Relaxed structures from a DFT study of the reaction Si2H6* → SiH3SiH2* + H* on Ru/Si-terminated CsCl-type RuSi(110) precovered with 3.1 PF3 per nm²

They can include metastable forms and reference structures, such as a clean host or a free molecule. Learned potentials proposed many of the starting structures, and made any amorphous part.

A slab (F9P3Ru32Si32), relaxed in rev-vdW-DF2 with the first 32 atoms held:
76
Lattice="10.1525 0 0 -3.3842 9.5719 0 0 0 22.5" pbc="T T F"
Ru 0.846 1.196 6
Si 3.384 1.196 6
Ru 5.922 1.196 6
Si 8.46 1.196 6
Si 0 3.59 6
Ru 2.538 3.59 6
Si 5.076 3.59 6
Ru 7.614 3.59 6
Ru -0.846 5.982 6
Si 1.692 5.982 6
Ru 4.23 5.982 6
Si 6.768 5.982 6
Si -1.692 8.375 6
Ru 0.846 8.375 6
Si 3.384 8.375 6
Ru 5.922 8.375 6
Si 0 0 8.072
Ru 2.538 0 8.072
Si 5.076 0 8.072
Ru 7.614 0 8.072
Ru -0.846 2.393 8.072
Si 1.692 2.393 8.072
Ru 4.23 2.393 8.072
Si 6.768 2.393 8.072
Si -1.692 4.786 8.072
Ru 0.846 4.786 8.072
Si 3.384 4.786 8.072
Ru 5.922 4.786 8.072
Ru -2.538 7.179 8.072
Si 0 7.179 8.072
Ru 2.538 7.179 8.072
Si 5.076 7.179 8.072
Ru 0.852 1.192 10.089
Ru 5.981 1.163 10.132
Ru 2.487 3.633 10.132
Ru 7.557 3.63 10.148
Ru -0.794 5.939 10.132
Ru 4.288 5.942 10.148
Ru 0.84 8.38 10.089
Ru 5.864 8.41 10.132
Si 3.381 1.192 10.167
Si 8.479 1.217 10.166
Si -0.011 3.567 10.165
Si 5.059 3.565 10.177
Si 1.705 6.007 10.166
Si 6.786 6.007 10.174
Si -1.69 8.379 10.165
Si 3.366 8.358 10.165
Ru -0.838 2.395 12.108
Ru 4.213 2.369 12.095
Ru -2.521 7.204 12.091
Ru 2.538 7.187 12.108
Ru -0.847 9.57 12.126
Si 6.744 2.379 12.215
Si -1.692 4.805 12.214
Si 3.379 4.758 12.215
Si 5.094 7.185 12.214
Si 0.026 0 12.271
Ru 7.619 0.005 12.333
Si 1.696 2.362 12.268
Ru 0.848 4.792 12.333
Si -0.008 7.203 12.272
Si 1.662 9.566 12.268
Ru 5.924 4.788 12.363
P 7.636 0.037 14.55
P 0.872 4.812 14.551
P 5.934 4.806 14.581
F 8.57 1.073 15.291
F 6.738 5.928 15.341
F 1.521 6.043 15.297
F 6.313 0.336 15.355
F 6.502 3.564 15.375
F 1.61 3.67 15.351
F -0.489 4.771 15.352
F 4.574 4.948 15.372
F 4.689 8.32 15.353
